Calculated properties

r2SCAN meta-GGA gives CeRu3B2 in P6/mmm a formation enthalpy of -0.54 eV atom⁻¹.